formula & space group & case & method & remark & result \\
\hline
gas-phase electron-impact dissociative ionization Pd(allyl) + e⁻ → allyl⁺ + Pd + 2e⁻ & - & - & B2GP-PLYP-D3(BJ)//ωB97X-D3(BJ) & not checked against measurements & 0 K thermochemical threshold energy 9.75 eV \\
gaseous SiI(OMe) & - & name: iodo(methoxo)silicon & binary-encounter-Bethe (BEB) theory on Hartree-Fock orbitals with an ωB97M-V threshold & not checked against measurements & k$_{iz}$ (Maxwellian, T$_{e}$ = 2 eV) 6.5e-16 m³/s; k$_{iz}$ (Maxwellian, T$_{e}$ = 3 eV) 4.4e-15 m³/s; k$_{iz}$ (Maxwellian, T$_{e}$ = 5 eV) 2.4e-14 m³/s; k$_{iz}$ (Maxwellian, T$_{e}$ = 10 eV) 1.1e-13 m³/s \\
reaction cyclo[CH(SiCl)CHCHCHCH]* → (Cp)* + SiCl* on Si-terminated ZrSi2(021) (axes c < a < b) & - & - & RPBE//rev-vdW-DF2 & - & activation barrier relative to the adsorbed reactant 0.26 eV \\
α-quartz SiO2 & P3221 & N on O's site & r2SCAN & - & nitrogen Bader net charge at a total defect charge of +1 -1.03 e; nitrogen Bader net charge at a total defect charge of 0 -1.66 e; nitrogen Bader net charge at a total defect charge of -1 -2.35 e \\
bare W(110) & - & surface W atom (bonded to 10 W, and to O and Mo of the adsorbate; 0.1 Å above the adsorbate-free surface's top heavy atom) beside the adsorbed product of the step MoO2Cl2 → MoOCl2* + O*, coverage 0.88 per nm² & r²SCAN+rVV10 & the product may have lower forms & W-W bond length (min) 2.73 Å; max. W-W bond distance 3.16 Å; W(surface)-O(adsorbate) bond distance 2.10 Å; W(surface)-Mo(adsorbate) bond distance 2.50 Å \\
bare Ru(0001) & - & Cl atom (bonded to Ti, and to 2 Ru of the surface; one of 2 alike) of intact adsorbed TiCl4, coverage 0.99 per nm² & RPBE ΔSCF on r²SCAN+rVV10 geometries & its lab check passed, but had no case like this & Cl 2p3/2 core-level binding energy (CLBE, Fermi-level reference, aligned to one measured peak) 198.96 eV \\
amorphous InGaZnO4 (cooled at 270 K/ps) & - & O atom (bonded to 3 Ga at 1.85 to 1.92 Å), defect-free, quenched sample 2 & HSE06 on r²SCAN geometries & such values missed their lab check; a learned potential made the glass & nuclear quadrupole coupling constant C_Q of ¹⁷O 5.97 MHz \\
wurtzite aluminium nitride & P6$_{3}$mc, hexagonal & Si$_\text{Al}$ defect, charge +1, no free-carrier scattering, 1e20 defects/cm³ & PBEsol (partly with r²SCAN force constants) + T-matrix and Boltzmann transport & the same calculation in r2SCAN missed its lab check on dopants that give free carriers; the defect's scattering is probably a little low & in-plane (⊥ c) lattice thermal conductivity at room temperature 285 W/m·K; c-axis lattice thermal conductivity κ$_{L}$ at room temperature 260 W/m·K \\
SiC & P63mc & quadruple Shockley stacking fault (4,4) on (0001), 4H polytype, Zhdanov numbers counted towards the Si face & PBEsol on r²SCAN geometries & not checked against measurements & fault energy per unit area 15.8 mJ/m² \\
clean Mo(110) & - & reaction SiMe3* → SiMe2* + Me* (further dissociation; following SiMe3(NMe2) → SiMe3* + NMe2*; the grafted Si is bonded to three Mo of the surface), 1.12 nm² cell & transition-state theory on RPBE//r²SCAN+rVV10 & not checked against measurements & lg(k/s⁻¹) at 100 °C 5.0; lg(k/s⁻¹) at 200 °C 6.6; lg(k/s⁻¹) at 300 °C 7.7; lg(k/s⁻¹) at 400 °C 8.4 \\
amorphous Ga-Zn oxide (Ga:Zn = 1:1) & - & Zn atom (bonded to 5 O; to 4 O without the defect; 2.49 Å from the defect) at interstitial H (charge +1; as a hydroxyl; nearest metals Ga at 2.2 Å, Zn at 2.4 Å, Zn at 2.5 Å, Zn at 2.6 Å and Ga at 2.7 Å) & LAK on r²SCAN geometries & such values missed their lab check; a learned potential made the glass & electric quadrupole interaction constant C_Q(⁶⁷Zn) -22.7 MHz \\
amorphous mixed oxide of indium, gallium and zinc in the atomic proportions 3:1:1 & - & In atom (bonded to 7 O; to 5 O without the defect; 3.30 Å from the defect) at interstitial H (charge -1; as a hydroxyl; nearest metals Ga at 2.5 Å, In at 2.7 Å, In at 3.0 Å, In at 3.0 Å and In at 3.3 Å) & LAK on r²SCAN geometries & such values missed their lab check, which had only other elements; a learned potential made the glass; it may ionize in a larger cell; metals trap two of the electrons, and in HSE06 such forms are almost never as stable as charge +1; includes a lasting rearrangement of the glass; the sign means little, as η is near 1 & indium-115 quadrupolar coupling C_Q -228 MHz \\
Sr$_{2}$Rh$_{5}$B$_{4}$ & Fmmm, orthorhombic & r2SCAN structure, axes a < b < c & r²SCAN + spin-orbit coupling & - & G/A (ballistic) across (001) 0.367 ×10¹⁵ S/m²; G/A (ballistic) across (100) 0.401 ×10¹⁵ S/m²; G/A (ballistic) across (010) 0.350 ×10¹⁵ S/m²; G/A (ballistic) across (110) 0.398 ×10¹⁵ S/m²; G/A (ballistic) across (101) 0.393 ×10¹⁵ S/m²; G/A (ballistic) across (011) 0.381 ×10¹⁵ S/m² \\
single Sn atom on free-standing monolayer 1H-MoSe$_{2}$ with a V_MoSe6 vacancy complex (one Mo and its six Se neighbours missing) & - & - & r²SCAN+rVV10 & not checked against measurements; the empty opening is metastable; the atom falls into the opening, which then holds it; leaving the opening costs more & E$_{b}$ for penetration through the sheet, from the landing site 0.00 eV \\
transition state in the aqueous cleavage of the Sc-O bond of Sc(OH)2(H2O)-OSc(OH)2(H2O) (a cluster model of Sc2O3) by water & - & 3 further explicit waters, in pure water, hydrolysis; at this point: Sc-O breaks & B3LYP-D4/C-PCM & - & Sc(central)–O(leaving) bond length 2.986 Å; imag. freq. (abs. value) 109 cm⁻¹ \\
hydroxylated m-ZrO$_{2}$($\bar{1}$11) slab carrying 4.5 bridging OH per nm² & - & reaction O-H* + MoCl5 → O-MoCl4* + HCl at a full inhibitor layer of acetic acid (bound by AcOH + OH* → C2H3O2* + H2O; 4.5 per nm²), less one molecule per cell,, 1.33 nm² cell, gas at 10 Pa & transition-state theory on optB88-vdW//r²SCAN+rVV10 & not checked against measurements; an unconfirmed saddle; with estimated vibrations & log10 of net reaction events per site per second at 250 °C, disregarding competing reactions 2.6; log10 of net reaction events per site per second at 400 °C, disregarding competing reactions 1.9; log10 of net reaction events per site per second at 550 °C, disregarding competing reactions 1.5 \\
clean Al(111) & - & O atom (bonded to Mo, and to Al of the surface; one of 2 alike) of intact adsorbed MoO2Cl2, coverage 0.91 per nm² & r²SCAN ΔSCF on r²SCAN+rVV10 geometries & not checked against measurements; partly dissociated, with a bond stretched by over 18%; at best metastable, as a reacted form is lower & O 1s XPS chemical shift referenced to O bonded to Mo in the free MoO$_{2}$Cl$_{2}$ molecule after addition of the adsorbate-free surface's work function -4.88 eV; O 1s XPS shift due to initial-state effects, relative to Mo-bound O in MoO$_{2}$Cl$_{2}$ vapor, after adding the work function of the surface without adsorbate -2.04 eV; final-state effect on the O 1s core-electron binding energy shift from O bonded to Mo in gaseous MoO$_{2}$Cl$_{2}$, with energy scales aligned by adding the adsorbate-free surface's work function -2.84 eV \\
Si(100)-2×1 fully covered by H–Si–Si–OH dimers with the same orientation along the row & - & inhibitor layer of butanethiol (bound by BuSH + OH* → C4H9S* + H2O), 1.18 nm² cell & optB88-vdW//r²SCAN+rVV10 & r2SCAN+rVV10 missed its lab check on layers' densities and losses; this layer may not form & reaction energy per added molecule from 0 to 0.8 per nm² -0.30 eV; reaction energy per added molecule from 0.8 to 1.7 per nm² -0.36 eV; reaction energy per added molecule from 1.7 to 2.5 per nm² -0.22 eV; reaction energy per added molecule from 2.5 to 3.4 per nm² -0.27 eV \\
gaseous AsH2I⁻ & - & doublet, anion of: iodoarsine & ωB97X-D3(BJ) & - & ω_1 (harmonic, 6 modes in ascending order) 97 cm⁻¹; ω_2 (harmonic, 6 modes in ascending order) 300 cm⁻¹; ω_3 (harmonic, 6 modes in ascending order) 345 cm⁻¹; ω_4 (harmonic, 6 modes in ascending order) 1011 cm⁻¹; ω_5 (harmonic, 6 modes in ascending order) 2224 cm⁻¹; ω_6 (harmonic, 6 modes in ascending order) 2232 cm⁻¹ \\
gaseous Si(vinyl)⁻ & - & triplet, anion of: vinylsilicon & PBE0-D3(BJ)//ωB97X-D3(BJ) & the singlet is spin-contaminated, so the true gap is probably about twice this & singlet–triplet electronic energy gap (E$_{S}$ − E$_{T}$) 0.19 eV \\
gas-phase dissociation TiCl3(OtBu)⁺ → TiCl2(OtBu) + Cl⁺ & - & - & ωB97M-V//ωB97X-D3(BJ) & not checked against measurements; the ion is at best metastable & reaction energy for dissociation at 0 K 6.79 eV \\
OH-terminated amorphous Al$_{2}$O$_{3}$ (7.2 OH nm⁻²) & - & surface Al atom (bonded to 5 O, and to F of the adsorbate; 3.5 Å below the adsorbate-free surface's top heavy atom) beside intact adsorbed ClF3, coverage 0.90 per nm² & r²SCAN ΔSCF on r²SCAN+rVV10 geometries & its lab check passed, but had no case like this; one small patch, and a learned potential made the glass; the surface is metastable, as it has a lower form; its calibration, in a metal, may not carry over; at best metastable, as a reacted form is lower & Al 2p3/2 BE (vs. E$_{vac}$ of the adsorbate-free surface, one-point calibration to experiment) 79.30 eV \\
WF$_{6}$ adsorbed on the bare (111) facet of Pt & - & coverage 0.94 per nm², intact & r²SCAN+rVV10 & the program warned about an electronic state & minimum nonbonded F(ads)···Pt(surf) distance 2.92 Å; largest change in W–F bond distance upon adsorption 0.010 Å \\
amorphous mixed oxide of indium, gallium and zinc in the atomic proportions 2:3:1 & - & Ga atom (bonded to 4 O; 3.56 Å from the defect) at an O vacancy (charge +2; the missing O was bonded to 1 In and 2 Ga; nearest metals In at 2.1 Å, Ga at 2.3 Å, Ga at 2.5 Å, Ga at 2.6 Å and Ga at 3.5 Å) & HSE06 on r²SCAN geometries & such values missed their lab check; a learned potential made the glass & ⁷¹Ga quadrupolar coupling constant C_Q 22.1 MHz \\